Simulation summary

r²SCAN gives Na2KP3O9 (space group P-1) a ρ_calc of 2.69 g/cm3, a ΔE vs. competing phases of 1 meV per atom and a cohesion energy of 5.00 eV/atom.